DFT results

At the ωB97M-V//r2SCAN+rVV10 level, the ligand transfer F* + Al(C2H5)3 → C2H5* + AlF(C2H5)2, which hands C2H5 to a top Si atom (originally bonded to 3 O and 1 F) on F-covered α-cristobalite SiO2(101), 4.9 F per nm² (1.63 nm² slab cell) (remark: not checked against measurements) shows a ΔE_ads before reaction (negative if bound) of -0.70 eV, a reaction energy from the separated reactants to the separated products of -0.87 eV, a final-state energy before desorption, relative to the separated reactants of -1.46 eV and an energy to desorb the gaseous product of 0.59 eV.